DFT results

| compound | system | theory | remark | electronic energy gap (quartet minus sextet) [eV] |
|---|---|---|---|---|
| gaseous MoHCl⁺ | sextet, rearranged, cation of: chlorohydridomolybdenum | B2GP-PLYP-D3(BJ)//ωB97X-D3(BJ) | - | 0.52 |
| gaseous MnOCl⁺ | sextet, rearranged, cation of: chlorooxomanganese | PBE0-D3(BJ)//ωB97X-D3(BJ) | the quartet is spin-contaminated, so the true gap may differ much; a ground state's spin is unsure | 0.12 |
| gaseous FeF | name: iron monofluoride | B2GP-PLYP-D3(BJ)//ωB97X-D3(BJ) | the quartet is spin-contaminated, so the true gap may differ much; a ground state's spin is unsure | 0.34 |
| gaseous MoCl2(PMe3)⁻ | sextet, anion of: dichloro(trimethylphosphine)molybdenum | ωB97M-V//ωB97X-D3(BJ) | a ground state's spin is unsure | 0.02 |